Simulation summary

diffusion of zirconium along the Σ3 (112)[1-10] symmetrical tilt grain boundary in face-centered cubic copper / PBEsol (remark: the same calculation in r2SCAN missed its lab check) / substitutional zirconium energy relative to the most stable zirconium state there 0.00 eV / relative energy of the substitutional Zr–vacancy pair on Cu sites, referenced to the most stable Zr state there 0.37 eV / energy difference between the Zr interstitial or interstitialcy and the most stable state of Zr there 1.05 eV